Ca2TiSn2O8 (C2/m) was studied in r2SCAN+rVV10, where its magnetic moment equals 0.00 Bohr magnetons per atom.
BaAg4Cd (P-6m2) was studied in r²SCAN, where its magnetic moment equals 0.00 Bohr magnetons per atom.
Within r2SCAN+rVV10, AgCuHgZnBr6 (P2) is found to have a magnetic moment of 0.00 Bohr magnetons per atom.
Within r²SCAN, CdGaAsSe (P3m1) is found to have a magnetic moment of 0.00 Bohr magnetons per atom.
Within r2SCAN+rVV10, CdBi4 (R-3m) is found to have a magnetic moment of 0.00 Bohr magnetons per atom.
Ti3CN (C2/m) was studied in r²SCAN, where its magnetic moment equals 0.00 Bohr magnetons per atom.
Within r2SCAN+rVV10, SbAsO4 (P21/m) is found to have a magnetic moment of 0.00 Bohr magnetons per atom.
Within HSE06+D3, Sn5O6 (P2_1/c) is found to have a magnetic moment of 0.00 Bohr magnetons per atom.
LaFeC2 (Amm2) was studied in r²SCAN, where its magnetic moment equals 0.00 Bohr magnetons per atom.
K2AgAuS2 (P21/c) was studied in r2SCANh, where its magnetic moment equals 0.00 Bohr magnetons per atom.
Within HSE06+D3, MgAs2Te4 (R-3m) is found to have a magnetic moment of 0.00 Bohr magnetons per atom.
LuScSb2 (R-3m) was studied in r²SCAN, where its magnetic moment equals 0.00 Bohr magnetons per atom.
Within r²SCAN, CoAl5Te3O18 (P4_2nm) is found to have a magnetic moment of 0.00 Bohr magnetons per atom.
Ti4Nb2GaAlH2 (I4/mmm) was studied in PBEsol, where its magnetic moment equals 0.00 Bohr magnetons per atom.
NaCaN (Pnma) was studied in r²SCAN, where its magnetic moment equals 0.00 Bohr magnetons per atom.
Within r²SCAN, Zn2Pt2SnO8 (C2/m) is found to have a magnetic moment of 0.00 Bohr magnetons per atom.
Within r2SCAN+rVV10, Ba4AgHgSiSb (P4/mmm) is found to have a magnetic moment of 0.00 Bohr magnetons per atom.
Within r²SCAN, ordered Mg0.5Zn0.5S (P-4m2) is found to have a magnetic moment of 0.00 Bohr magnetons per atom.
Co2Ni5Pd (P4/mmm) was studied in r²SCAN, where its magnetic moment equals 1.01 Bohr magnetons per atom.
Within r²SCAN, Mg2IrAg (Fm-3m) is found to have a magnetic moment of 0.00 Bohr magnetons per atom.
Within HSE06, normal spinel Mg2SnO4 is found to have a magnetic moment of 0.00 Bohr magnetons per atom.
AgZn3 (R-3m) was studied in r²SCAN, where its magnetic moment equals 0.00 Bohr magnetons per atom.
MoBO3 (P6322) was studied in r2SCAN+U, where its magnetic moment equals 0.00 Bohr magnetons per atom.
Within r²SCAN, Ni9In7Ga2 (P6/mmm) is found to have a magnetic moment of 0.00 Bohr magnetons per atom.
Within r²SCAN, La2HgThO6 (R-3m) is found to have a magnetic moment of 0.00 Bohr magnetons per atom.
Within r2SCAN+rVV10, BaInTiNbO6 (R3m) is found to have a magnetic moment of 0.00 Bohr magnetons per atom.
BaAcN4 (C2/m) was studied in r²SCAN, where its magnetic moment equals 0.00 Bohr magnetons per atom.
Within r²SCAN, Mo6RuGe (Pm-3) (remark: the magnetic order is undecided) is found to have a magnetic moment of 0.05 Bohr magnetons per atom.
Zr2Ru4SnGe (P4/mmm) was studied in r2SCAN+rVV10, where its magnetic moment equals 0.00 Bohr magnetons per atom.
Within r²SCAN, RuAl2 (P6_222) is found to have a magnetic moment of 0.00 Bohr magnetons per atom.
(OF2)(SF6) (P-1) was studied in r2SCAN+rVV10, where its magnetic moment equals 0.00 Bohr magnetons per atom.
Na3SnBi2 (Imma) was studied in r2SCAN+rVV10, where its magnetic moment equals 0.00 Bohr magnetons per atom.